Calculated properties

Crystal  Symmetry  Case  Functional  Remark  Result  experimental value
Ca5Y3S8  No. 166  Pb_Ca (site 1 of 3), 1 in every 10 substituted  r2SCAN meta-GGA  -  unit-cell parameter a 7.956 Å; unit-cell parameter c 19.58 Å; mean dopant–neighbour distance over the 6 closest atoms 2.886 Å; change in cell volume per atom 1.248 %  -
TaW3Se6Te2  Pmm2  Bi substituting for Se (site 1 of 3), 8.33% Bi  r2SCAN+D3(BJ)  -  unit-cell parameter a 3.415 Å; lattice parameter b 13.32 Å; unit-cell parameter c 5.926 Å; mean dopant–neighbour distance over the 3 closest atoms 2.845 Å; change in cell volume per atom 1.344 %  -
Ca3Mg7Ag4  No. 12  -  r2SCAN meta-GGA  -  unit-cell parameter a 16.70 Å; lattice parameter b 4.584 Å; unit-cell parameter c 10.59 Å  -
L12 TaCo3  -  -  r2SCAN meta-GGA  -  unit-cell parameter a 3.602 Å; density ρ 12.71 g cm⁻³; ⟨dNN⟩ 2.547 Å; average distance d_avg from Ta to the 12 nearest atoms 2.547 Å  a = 3.61 Å (α cP4), density = 12.25 g/cm³ (α, Cu3Au type, X-ray density, metastable phase, X-ray diffraction)
Ca3Ir2Si4  No. 12  -  r2SCAN meta-GGA  -  unit-cell parameter a 11.07 Å; lattice parameter b 4.143 Å; unit-cell parameter c 8.017 Å  -
NaSe  No. 156  -  r2SCAN meta-GGA  -  unit-cell parameter a 9.314 Å; unit-cell parameter c 10.76 Å  -
Ga3Al2P3Sb2  Imm2  -  HSE06 hybrid DFT  -  unit-cell parameter a 4.056 Å; lattice parameter b 4.054 Å; unit-cell parameter c 28.69 Å; density ρ 4.221 g cm⁻³; ⟨dNN⟩ 2.467 Å; average distance d_avg from Ga to the 4 nearest atoms 2.475 Å  -
EuCuOSe  P4/nmm  Zr substituting for Eu, 1 in 8  GGA-PBEsol  -  unit-cell parameter a 3.897 Å; unit-cell parameter c 8.707 Å; mean dopant–neighbour distance over the 4 closest atoms 2.025 Å; change in cell volume per atom -1.535 %  -
MnAl  No. 123  In_Al, 1 in every 16 substituted  GGA-PBEsol  -  unit-cell parameter a 2.739 Å; unit-cell parameter c 3.456 Å; mean dopant–neighbour distance over the 12 closest atoms 2.696 Å; change in cell volume per atom 1.783 %  -
Pb7S2Te5  P-1  Ge substituting for Pb (next to 3 S and 3 Te), 1 in 14  r2SCAN meta-GGA  doubtful: the cells may differ in a second way, such as a distortion that only some of them made, so their differences needn't come from the stated change  unit-cell parameter a 4.541 Å; lattice parameter b 10.06 Å; unit-cell parameter c 11.01 Å; mean dopant–neighbour distance over the 6 closest atoms 3.078 Å; change in cell volume per atom 0.409 %  -
Cs2CdTe2  No. 72  -  HSE06 hybrid DFT  -  unit-cell parameter a 8.035 Å; lattice parameter b 15.48 Å; unit-cell parameter c 7.500 Å; density ρ 4.511 g cm⁻³; ⟨dNN⟩ 3.287 Å; average distance d_avg from Cd to the 4 nearest atoms 2.886 Å  -
In4AlP2As3  Imm2  S substituting for P (next to 4 In), 1 in 6  r2SCAN meta-GGA  -  unit-cell parameter a 4.206 Å; lattice parameter b 4.216 Å; unit-cell parameter c 29.83 Å; mean dopant–neighbour distance over the 4 closest atoms 2.644 Å; change in cell volume per atom 1.109 %  -
PuCl3  -  S_Cl (2-fold site) in a sheet, 1 in every 24 substituted  GGA-PBEsol  -  unit-cell parameter a 3.836 Å; lattice parameter b 8.440 Å; out-of-plane distance between the outermost atoms 4.091 Å; mean dopant–neighbour distance over the 2 closest atoms 2.529 Å; relative variation of the area per atom -0.316 %  -
ordered In0.875Ga0.125As  No. 119  Al_In (site 3 of 3), 1 in every 14 substituted  GGA-PBEsol  -  unit-cell parameter a 8.514 Å; unit-cell parameter c 11.99 Å; mean dopant–neighbour distance over the 4 closest atoms 2.474 Å; change in cell volume per atom -1.365 %  -
Rh3S8  No. 148  -  r2SCAN meta-GGA  -  unit-cell parameter a 8.088 Å; unit-cell parameter c 9.737 Å  -
Cu2SnCl6  -  nanosheet  r2SCAN meta-GGA  -  unit-cell parameter a 6.411 Å; out-of-plane distance between the outermost atoms 2.870 Å  -